Simulation summary

The reaction Zr* + F* + HNMe2(g) → Zr(NMe2)* + HF(g) at a top Zr atom (originally bonded to 6 F) on β-ZrF4(-111) slab (lateral cell area of 1.80 nm²) was studied in RPBE//r2SCAN+rVV10 (remark: not checked against measurements), where its reaction energy of ligand uptake equals 1.08 eV.
Within rev-vdW-DF2//r2SCAN+rVV10, the reaction AlCl* + F* + SiCl4(g) → AlCl2* + SiFCl3(g) at a top Al atom (originally bonded to 3 F and 3 O) on fluorinated (0001)-oriented alpha-phase Al2O3, fluorine areal density 10.2×10¹⁴ cm⁻² (rebuilt surface, 1.37 nm² simulation cell) (remark: not checked against measurements; a state may be metastable; the starting site has a lower form; the surface has many rebuilt forms, and lower ones may exist) is found to have a reaction energy of ligand uptake of -0.07 eV.
The reaction Fe* + Cl* + H2(g) → FeH* + HCl(g) at a top Fe atom (originally bonded to 5 Cl) on FeCl2(10-14) (1.50 nm² cell) was studied in r2SCAN+rVV10 (remark: not checked against measurements; a structure isn't fully relaxed), where its reaction energy of ligand uptake equals 1.72 eV.
The reaction Hf(OCH3)* + F* + CH3OH(g) → Hf(OCH3)2* + HF(g) at a top Hf atom (originally bonded to 5 F and 1 O) on amorphous-phase HfO2, θ(F) = 6.7 nm⁻² (lateral cell area of 1.19 nm²) was studied in HSE06-D3(BJ)//r2SCAN+rVV10 (remark: not checked against measurements; one patch of a glass that a learned potential made; the surface is metastable, as it has a lower form), where its reaction energy of ligand uptake equals 0.00 eV.
Within r2SCAN+rVV10, the reaction Hf(CH3)2* + F* + Al(CH3)3(g) → Hf(CH3)3* + AlF(CH3)2(g) at a top Hf atom (originally bonded to 6 F) on glassy HfF4 (lateral cell area of 1.39 nm²) (remark: not checked against measurements; one site of one small amorphous model) is found to have a reaction energy of ligand uptake of 0.72 eV.
The reaction Hf* + F* + SiBr4(g) → HfBr* + SiFBr3(g) at a top Hf atom (originally bonded to 6 F) on amorphous HfOF2 (1.39 nm² cell) was studied in ωB97M-V//r2SCAN+rVV10 (remark: not checked against measurements; one site of one small amorphous model), where its reaction energy of ligand uptake equals -0.27 eV.
The reaction Ni(hfac)* + Cl* + Hhfac(g) → Ni(hfac)2* + HCl(g) at the added Ni atom (originally bonded to 4 Cl) on NiCl2(10-14) with a single extra NiCl2 formula unit (lateral cell area of 1.44 nm²) was studied in rev-vdW-DF2//r2SCAN+rVV10 (remark: not checked against measurements; crowded by its periodic images), where its reaction energy of ligand uptake equals -0.06 eV.
Within r2SCAN+rVV10, the reaction Y(acac)2* + F* + Sn(acac)2(g) → Y(acac)3* + SnF(acac)(g) at a top Y atom (originally bonded to 8 F) on YF3(010) facet (lateral cell area of 1.66 nm²) (remark: not checked against measurements; a state may be metastable) is found to have a reaction energy of ligand uptake of 0.20 eV.
Within rev-vdW-DF2//r2SCAN+rVV10, the reaction InH* + F* + H2(g) → InH2* + HF(g) at a top In atom (originally bonded to 3 O and 3 F) on surface-fluorinated bixbyite In2O3(111) (F coverage: 3.4 atoms/nm²) (lateral cell area of 1.78 nm²) (remark: not checked against measurements; a state may be metastable) is found to have a reaction energy of ligand uptake of 1.47 eV.
The reaction ZrBr2* + F* + HBr(g) → ZrBr3* + HF(g) at a top Zr atom (originally bonded to already come out onto the surface, 6.4 Å from its site, and has 6 F) on fluorinated m-ZrO2(-111) with 18.0 F/nm² (rebuilt surface, 1.33 nm² simulation cell) was studied in HSE06-D3(BJ)//r2SCAN+rVV10 (remark: not checked against measurements; a state may be metastable; the surface has many rebuilt forms, and lower ones may exist; the surface is metastable, as it has a lower form), where its reaction energy of ligand uptake equals 0.11 eV.
Within RPBE//r2SCAN+rVV10, the reaction Al(Me2amd)2* + F* + H(Me2amd)(g) → Al(Me2amd)3* + HF(g) (Me2amd = N,N'-dimethylacetamidinate) at a top Al atom (originally bonded to 5 F) on α-AlF3(01-12) at the pentacoordinated surface site (lateral cell area of 1.92 nm²) (remark: not checked against measurements; a state may be metastable) is found to have a reaction energy of ligand uptake of 2.22 eV.
Within r2SCAN+rVV10, the reaction CoI* + Cl* + HI(g) → CoI2* + HCl(g) at a top Co atom (originally bonded to 5 Cl) on CoCl2(10-14) facet (lateral cell area of 1.49 nm²) (remark: not checked against measurements) is found to have a reaction energy of ligand uptake of -0.12 eV.
Within HSE06-D3(BJ)//r2SCAN+rVV10, the reaction La(CH3)2* + F* + Al(CH3)3(g) → La(CH3)3* + AlF(CH3)2(g) at a top La atom (originally bonded to 9 F) on LaF3(0001) facet (lateral cell area of 1.33 nm²) (remark: not checked against measurements) is found to have a reaction energy of ligand uptake of 1.28 eV.
The reaction Ga(CH3)* + F* + Al(CH3)3(g) → Ga(CH3)2* + AlF(CH3)2(g) at a top Ga atom (originally bonded to 3 F and 2 O) on fluorinated β-Ga2O3(010) with 11.6×10¹⁴ F/cm² (lateral cell area of 1.37 nm²) was studied in RPBE//r2SCAN+rVV10 (remark: not checked against measurements; a state may be metastable; the surface is metastable, as it has a lower form), where its reaction energy of ligand uptake equals -0.96 eV.
The reaction La* + Cl* + HI(g) → LaI* + HCl(g) at a top La atom (originally bonded to 8 Cl) on LaCl3(10-10) facet (lateral cell area of 1.96 nm²) was studied in r2SCAN+rVV10 (remark: not checked against measurements), where its reaction energy of ligand uptake equals -0.05 eV.
The reaction Ag(PMe3)* + PMe3(g) → Ag(PMe3)2* at a top Ag atom (originally bonded to 4 Cl) on AgCl(100) facet (lateral cell area of 1.81 nm²) was studied in HSE06-D3(BJ)//r2SCAN+rVV10 (remark: not checked against measurements; a state is an ion pair, not a neutral adsorbed molecule; a state may be metastable; the whole slab distorted, so it may not be the real surface), where its reaction energy of ligand uptake equals -0.84 eV.